First-principles data

* Co2Pt2Rh3 in R3m, #160, fixed Co2Pt2Cu3 cell: GAM D(E) averaged from about 0.2 eV below to about 0.2 eV above EF 1.295 states/eV per atom, spin polarisation of the electronic states near the Fermi level -13.85 %, maximum site-projected spin moment 1.993 μB
* Hf2Zr2Al3 in P6/mmm, #191, biaxial ε∥ = -1%, (0001) plane: HSE06 D(E) averaged from about 0.2 eV below to about 0.2 eV above EF 0.310 states/eV per atom, total energy per atom referenced to zero strain 3.374 meV atom⁻¹, avg. in-plane stress (+ = tension) -2.812 GPa
* TaIr in Pnma, #62: BEEF-vdW D(E) averaged from about 0.2 eV below to about 0.2 eV above EF 0.539 states/eV per atom
* V4Pd3Pt in Fmm2, #42, fixed Ti4Pd3Pt cell: SOGGA D(E) averaged from about 0.2 eV below to about 0.2 eV above EF 1.219 states/eV per atom, spin polarisation of the electronic states near the Fermi level -17.02 %, maximum site-projected spin moment 0.442 μB
* Co2MnAl4 in I4mm, #107: vdW-DF-cx (remark: not the ground state; doubtful) D(E) averaged from about 0.2 eV below to about 0.2 eV above EF 0.655 states/eV per atom
* Cr4Zn2CAs in P-3m1, #164: PBEsol D(E) averaged from about 0.2 eV below to about 0.2 eV above EF 0.998 states/eV per atom, spin polarisation of the electronic states near the Fermi level 2.91 %, arithmetic mean of the Voigt and Reuss shear moduli 93.24 GPa, Young's modulus (Voigt–Reuss–Hill average) 237.4 GPa, elastic constant C11 284.8 GPa, elastic constant C12 93.51 GPa
* Mg2AlSi2 in Immm, #71: optB88-vdW D(E) averaged from about 0.2 eV below to about 0.2 eV above EF 0.348 states/eV per atom
* InFeRh4Al2 in P4/mmm, #123: r2SCAN+SOC (remark: not the ground state) D(E) averaged from about 0.2 eV below to about 0.2 eV above EF 0.452 states/eV per atom, maximum site-projected spin moment 3.426 μB, maximum absolute local orbital moment 0.046 μB
* Pt5CuP in P4/mmm, #123, -1.2% uniaxial strain parallel to [100]: WC D(E) averaged from about 0.2 eV below to about 0.2 eV above EF 0.776 states/eV per atom
* V3Nb5 in P4/mmm, #123: r²SCAN D(E) averaged from about 0.2 eV below to about 0.2 eV above EF 1.603 states/eV per atom
* La2Au3Al4Ge in P-4m2, #115, -2% uniaxial strain parallel to [100]: PBEsol D(E) averaged from about 0.2 eV below to about 0.2 eV above EF 0.381 states/eV per atom, total energy per atom referenced to zero strain 2.342 meV atom⁻¹, axial stress under uniaxial loading (tensile positive) -1.983 GPa
* PdAuSb2 in P-3m1, #164, under 4 GPa pressure: mBEEF D(E) averaged from about 0.2 eV below to about 0.2 eV above EF 0.383 states/eV per atom, Fermi-surface average of vF 8.113 10⁵ m/s
* Hf2CN in C2/m, #12, under 4.5 GPa pressure: WC D(E) averaged from about 0.2 eV below to about 0.2 eV above EF 0.225 states/eV per atom
* ZrMnIr in Imma, #74: MVS D(E) averaged from about 0.2 eV below to about 0.2 eV above EF 0.838 states/eV per atom, maximum site-projected spin moment 3.216 μB
* TiCo2As2 in P-3m1, +1.5% uniaxial strain along [1-100], other dimensions held: PBEsol D(E) averaged from about 0.2 eV below to about 0.2 eV above EF 0.829 states/eV per atom, total energy per atom referenced to zero strain 2.271 meV atom⁻¹, axial stress under uniaxial loading (tensile positive) 3.574 GPa
* PtCuPTe2 in Cmc2_1, #36, biaxial ε∥ = +2%, (100) plane: r²SCAN D(E) averaged from about 0.2 eV below to about 0.2 eV above EF 0.251 states/eV per atom, total energy per atom referenced to zero strain 8.367 meV atom⁻¹, avg. in-plane stress (+ = tension) 2.998 GPa